Computed values

formula & system & functional & remark & result \\
\hline
bare Pt(111) & one impact of a neutral 6.8 eV Xe atom, incident at 30° from the normal, on a line that passes 1.76 Å from Pt at the top and 1.02 Å from Pt at the top, slab at 0 K, at the moment of the greatest force on the projectile & r²SCAN+rVV10 on r²SCAN geometries & not checked against measurements; one trajectory, not a mean & P.E. w.r.t. the resting slab and a non-interacting projectile 2.22 eV \\
SiF$_2$ adsorbate on NH$_2$/NH-terminated β-Si$_3$N$_4$(0001) (6.0 NH$_2$ nm⁻², 6.0 NH nm⁻²) & coverage 0.67 per nm², reacted: SiNH2F2 (with NH2 from the surface, on Si) & HSE06-D3//r²SCAN+rVV10 & not checked against measurements; other products may be lower & energy change on reactive adsorption of the gas-phase molecule (negative if exothermic) -1.95 eV \\
near-interface Si dangling bond with three Si neighbours in HfO$_2$/SiO$_2$/Si(001) & 0.6 Å into the Si from interface 4, the lower (001) face of Si against SiO2, total charge 0, reaction: Si• + H2 → Si-H + H & LC-ωPBE & one path at one site in one model; the released atom ends up bonded, not free; an end point may not be fully relaxed; the path dips below its end; the same calculation in HSE06 missed its lab check & formation energy of the final state from the neutral dangling bond and gas-phase H$_2$ 0.73 eV \\
OH-terminated amorphous InGaZnO$_4$ (6.9 OH nm⁻²) & Cl atom (in Cl5Si2; bonded to Si; one of 5 alike) of reacted Si2Cl6 (split into Cl5Si2 (on O) and Cl (on Ga)), θ = 0.86 nm⁻² & PBEsol ΔSCF on r²SCAN+rVV10 geometries & its lab check passed, but had no case like this; one small patch, and a learned potential made the glass; the surface is metastable, as it has a lower form; other products may be lower & binding energy E$_b$ of the chlorine 2p3/2 level with respect to the vacuum level of the surface without adsorbates (calibrated to one measured line) 204.95 eV \\